Calculated properties

With r²SCAN+U+rVV10, we obtain for Fr3MnO4 [Imm2] a formation energy of -1.72 eV per atom.
With HSE06, we obtain for VMgSrF6 [P-31c, trigonal] a max abs(m) in V atomic spheres of 2.29 Bohr magnetons.
With r²SCAN+rVV10, we obtain for Sr3RaCl8 [I4/mmm, tetragonal] a hull distance of 25 meV/atom, a cohesive energy E_c of 4.42 eV per atom, a ρ of 3.60 g/cc and a formation energy with SOC of -2.916 eV per atom.
Calculations on CrNa3H7 [Cm, monoclinic] with r²SCAN yield an effective mass of electrons of 1.50 m₀.
Calculations on Sc2V2C3 [C2/m] with r²SCAN yield an average atomic basin volume of scandium from Bader analysis of 10.2 Å^3, an average atomic basin volume of vanadium from Bader analysis of 11.6 Å^3 and an average atomic basin volume of carbon from Bader analysis of 14.1 Å^3.
With r²SCAN+rVV10, we obtain for Sr6Sn2NSe [Fm-3m] a shortest Sr–N bond length of 2.55 Å, a shortest Sr–Se bond length of 2.92 Å and a shortest Sr–Sn bond length of 3.87 Å.
Calculations on POF [Pna2_1, orthorhombic] with r²SCAN+rVV10 shifted to the HSE06 gap yield an energy at which direct absorption first reaches 1 per micrometre of 4.78 eV, a calculated optical absorption onset relative to E_g of 0.01 eV, an energy at which direct absorption first reaches 10 per micrometre of 5.31 eV, an α_dir(589 nm) of 0.00 per μm and an ideal solar cell efficiency η (thickness L = 0.5 μm, direct absorption) of 0.0 %.
With r²SCAN, we obtain for In5CuPtLa [Imm2, orthorhombic] a CIELAB lightness of 84, a CIE a* of 0.00, a b* coordinate in CIELAB colour space of 2 and a CIELAB chroma C* of 2.